Crystal; Space group; System; Theory; Result
In0.278Bi1.722Se3; R-3m; randomly mixed alloy; r²SCAN+rVV10; "mean Bi–Se NN distance 2.96 angstrom; mean In–Se NN distance 2.82 angstrom"
In2Si0.7Ge1.3O7; C2/m; randomly mixed alloy; r2SCAN; "mean Si–O NN distance 1.63 angstrom; mean Ge–O NN distance 1.75 angstrom"
BaIr0.5Fe1.5P2; I4/mmm; randomly mixed alloy; r2SCAN; "mean Fe–P NN distance 2.29 angstrom; mean Ir–P NN distance 2.33 angstrom"
Y0.267Zr0.733Si; Cmcm; randomly mixed alloy; r2SCAN; "mean Zr–Si NN distance 2.83 angstrom; mean Y–Si NN distance 2.89 angstrom"